DFT results

We ran r²SCAN on Au3InSb2(110) surface in I4/mmm, tetragonal (8.4 Å thick film) and found that its surface energy σ is 0.41 J/m². We ran r2SCAN+D3(BJ) on BaGa3(10-11) surface in P63/mmc, hexagonal (14.5 Å thick film) (remark: doubtful: it includes the strain energy of another functional's geometry) and found that its surface energy σ is 0.74 J/m².